Task: estimate the r2SCAN+rVV10 result for the reaction O(g) → O(surface) on rearranged form of bare C54-TiSi2(001), after adsorbing 15.3 O per nm² (1.57 nm² cell) (remark: not checked against measurements; a rebuilt layer, which a real surface needn't reach).
Answer: mean reaction energy between zero coverage and this coverage -7.15 eV

Task: estimate the r²SCAN result for an O atom (bonded to 2 Ga and 1 Zn; 3.43 Å from the defect) at an O vacancy (charge +2; the missing O was bonded to 3 Ga; nearest metals Ga at 2.3 Å, Ga at 2.3 Å, Ga at 2.9 Å, Ga at 3.0 Å and Zn at 3.3 Å) in non-crystalline Ga-Zn oxide of metal composition Ga:Zn = 5:1 (remark: not checked against measurements; a learned potential made the glass; includes a lasting rearrangement of the glass; without the cell's charged background, about 0.2 eV higher per unit of positive charge; with the core hole its sign may differ).
Answer: initial-state O 1s binding energy relative to the average for oxygen in the defect-free film -0.11 eV and initial-state O 1s core-level binding energy shift relative to the same atom in the defect-free structure 0.08 eV

Q: What does r²SCAN give for S at the [12̄10](101̄3) STGB in hcp Ru (tilt axis [12̄10], boundary plane (101̄3)) (substitutional at the most compressed Ru site, one solute per 0.67 nm²) (remark: this method missed its lab check)?
A: The energy of the segregated solute minus that of the solute on a substitutional site in bulk Ru is -0.59 eV.

Task: estimate the HSE06-D3(BJ)//r2SCAN+rVV10 result for the reaction Al-O-H* + Hf(NMe2)4 → Al-O-Hf(NMe2)3* + HNMe2 (next cycle's ligand exchange; following O-H* + AlMe3 → O-AlMe2* + CH4 and then O-AlMe2* + H2O → O-AlMe(OH)* + CH4 and then O-AlMe(OH)* + H2O → O-Al(OH)2* + CH4; the grafted Al is bonded to one O and one OH of the surface) on hydroxylated α-cristobalite SiO₂(101) with 4.9 single silanols per nm² (1.63 nm² supercell) (remark: r2SCAN+rVV10 missed its lab check on barriers; a barrierless path may exist; a higher saddle may lie on the way; a lower path may exist; other bonds change too; the starting surface has a lower form).
Answer: forward reaction barrier from the adsorbed state 0.70 eV, transition state energy with respect to the isolated reactants -1.44 eV and reverse barrier height with respect to the products in their adsorbed state 0.82 eV

Q: What does PBEsol on r2SCAN geometries give for Sr interstitial in hydrogenated amorphous silicon (a-Si:H, 10 at.% H) (charge state +2, E_F at midgap, averaged over the lowest-energy site of each cell) (remark: not checked against measurements; a learned potential made the glass; the glass settled further in some cells; this method may prefer other sites)?
A: The formation energy in the Sr-rich limit (bulk Sr reference) is -1.62 eV and the solution energy relative to a free Sr atom is -3.43 eV.

Q: What does r2SCAN+rVV10 with HSE06 band edges give for the Ag interstitial (Agᵢ) in triclinic Ge₄Se₃S (space group P1̄, no. 2) (ordered alloy, under the most favorable growth conditions for the defect, Δμ_Ag = 0 eV relative to the elemental phase) (remark: a lower state may be missing; not checked against measurements)?
A: The E_f(q = +1, E_F = E_VBM) is 0.50 eV, the E_f(q = -1, E_F = E_VBM) is 2.40 eV and the formation energy for E_F in the middle of the band gap is 1.22 eV.

Task: estimate the harmonic transition-state theory on RPBE//rev-vdW-DF2 result for the reaction Al(Me-amd)I2* → AlI2* + Me-amd* on Al/Cu-terminated θ-CuAl2(101) (Me-amd: N,N'-dimethylacetamidinate) (remark: a lower minimum than the products' lies just after the saddle).
Answer: log10 of the reverse rate constant in s⁻¹ at 300 °C, per site at unit coverages 10.9

Task: estimate the rev-vdW-DF2//r2SCAN+rVV10 result for SiMe2(NMe2)2 adsorbed on fluorinated rutile SnO2(110), with 4.7 terminal F and 4.7 bridging F per nm² (molecularly adsorbed at 0.78 per nm²) (remark: not checked against measurements; the gap nearly closes, so it's sensitive to the cell and method; depends on the slab's thickness).
Answer: adsorption energy, defined as E(adsorbate/surface) − E(surface) − E(free adsorbate) -1.88 eV

Task: estimate the ωB97X-D3(BJ) result for the post-reaction complex of the ligand exchange Sn(CH₃)₂Cl₂ + Al(CH₃)₃ → Sn(CH₃)₃Cl + Al(CH₃)₂Cl in the gas phase (in the singlet electronic state).
Answer: Sn–Cl separation for the bond that undergoes scission in the reaction 3.42 angstrom, tin-chlorine bond order from Mayer analysis for the bond that the reaction breaks 0.09, Al–C separation for the bond that undergoes scission in the reaction 5.48 angstrom, aluminum-carbon bond order from Mayer analysis for the bond that the reaction breaks 0.00, Sn-C bond distance (bond that forms during the reaction) 2.12 angstrom and MBO of the Sn–C bond that forms in the reaction 1.07

Q: What does r²SCAN give for an In atom (with a share of the trapped electrons; neighbours O at 2.18, 2.22 and 2.24 Å; H at 2.45 Å; nearest metal Zn at 2.98 Å; 1.72 Å from the defect) at an O vacancy holding one H (charge -1; as H on metal; the missing O was bonded to 2 In and 1 Zn; nearest metals In at 1.7 Å, Zn at 1.8 Å, In at 2.6 Å, Zn at 2.8 Å and In at 3.0 Å) in non-crystalline In-Zn oxide of metal composition In:Zn = 1:5 (remark: such values missed their lab check, which had only other elements; a learned potential made the glass; it may ionize in a larger cell; metals trap two of the electrons, and in HSE06 such forms are almost never as stable as charge +1)?
A: The ¹¹⁵In NMR quadrupolar coupling parameter C_Q is -272 MHz and the quadrupole asymmetry parameter η is 0.44.

Q: What does PW6B95-D3(BJ)//ωB97X-D3(BJ) give for the bimolecular gas-phase exchange SnH₃Cl + SiH₄ → SnH₄ + SiH₃Cl (remark: not checked against measurements)?
A: The enthalpy change from reactants to products at 298 K is -1.0 kJ mol⁻¹.

Q: What does r²SCAN give for an As dopant on a Ga site (As_{Ga}) in monoclinic Ga₂O₃ (4-coordinate Ga site, mean Ga–O bond length 1.84 Å, spin-only moments 0 μB (charge +2) and 1 μB (charge +1)) (remark: one charge is never the lowest (negative U))?
A: The configuration-coordinate difference ΔQ between the q = +2 and q = +1 equilibrium geometries is 2.96 amu^½ Å and the ΔR_max between charge states +2 and +1 is 0.32 angstrom.